Crystal, Space group, System, Method, Remark, Result
monoclinic Al4 Ca1 Mg8, "C2/m, No. 12", "point defect Ca_Al×, 26 atoms/cell", HSE03, -, DOS near EF (about ±0.4 eV) 0.373 states/eV per atom
tetragonal Sn1 Ta3, "P4/mmm, No. 123", -, mBEEF, -, DOS near EF (about ±0.4 eV) 0.691 states/eV per atom
FeTi2Si2, C2/m, "Ga substituting for Si (next to 3 Fe, 1 Si and 5 Ti), 1 in 12", HSE06, "doubtful: the average over energy may be far from the value at the Fermi level itself, and can even change the other way", DOS near EF (about ±0.4 eV) 0.326 states/eV per atom
tetragonal N5 Ti2 Zr3, "I4/mmm, No. 139", -, SG4, -, DOS near EF (about ±0.4 eV) 0.410 states/eV per atom
cubic Ba2 Mg1 O6 Pt1, "Fm3̄m, No. 225", "point defect Sn_Mg, on 1 of 4 sublattice sites", r²SCAN+SOC, -, DOS near EF (about ±0.4 eV) 0.468 states/eV per atom
hexagonal B3 Ru2, "P6₃/mmc, No. 194", "point defect Pd_Ru, with 6.25% palladium", N12, -, DOS near EF (about ±0.4 eV) 0.245 states/eV per atom
rhombohedral B2 W1, "R3̄m, No. 166", -, r²SCAN, -, DOS near EF (about ±0.4 eV) 0.150 states/eV per atom
tetragonal Mo13 Nb2 Ta1, "P4/mmm, No. 123", -, GGA-PBEsol, doubtful, DOS near EF (about ±0.4 eV) 0.486 states/eV per atom
BaCaN4, C2, -, GGA-PBEsol, -, DOS near EF (about ±0.4 eV) 0.459 states/eV per atom
monoclinic As1 F4 P3 Sr4, "Cm, No. 8", -, GGA-PBEsol, doubtful: it relaxed to a cell whose proportions differ from the given one's by over 8%, "DOS near EF (about ±0.4 eV) 0.155 states/eV per atom; E_mix (ref. SrAsF and SrPF, both Cmcm) 3.361 meV atom⁻¹"
AuNiBi, F-43m, "Ag substituting for Ni, 1 in 8", AM05, -, DOS near EF (about ±0.4 eV) 0.489 states/eV per atom
monoclinic Bi1 Cu4 Ni6 Sn3, "Cm, No. 8", "point defect Sb_Sn (8-fold site), on 1 of 9 sublattice sites", GGA-PBEsol, -, DOS near EF (about ±0.4 eV) 0.551 states/eV per atom
monoclinic Ga2 La2 Zn1, "C2/m, No. 12", -, r²SCAN+SOC, -, DOS near EF (about ±0.4 eV) 0.598 states/eV per atom
hexagonal Cu1 In1, "P6₃/mmc, No. 194", "point defect Sn_In, on 1 of 12 sublattice sites", N12, doubtful, DOS near EF (about ±0.4 eV) 0.383 states/eV per atom
tetragonal Mo2 Nb1 Ti1, "P4/mmm, No. 123", "point defect Ag_Mo, on 1 of 16 sublattice sites", GGA-PBEsol, -, DOS near EF (about ±0.4 eV) 1.040 states/eV per atom
tetragonal Mo3 W5, "P4/mmm, No. 123", "point defect V_W× (site 1 of 3), 32 atoms/cell", r²SCAN+rVV10, -, DOS near EF (about ±0.4 eV) 0.542 states/eV per atom